Computed values

Sc4RhPt2Pd (R-3m), neutral Pt-on-Pd antisite, 32-atom cell; r2SCAN+SOC; density of states within about 0.4 eV of the Fermi level: 0.558 states/eV per atom